Calculated properties

- Y2C2IBr, Cl substituting for Br in a sheet, 1 in 4: r2SCAN meta-GGA average DOS within approximately ±0.4 eV of the Fermi level 0.248 states/eV per atom